Simulation summary

Q: What does PBE give for RuFe₂Ni(110) surface (P4/mmm) (8.4 Å thick)?
A: The magnetic moment is 1.66 μB/atom.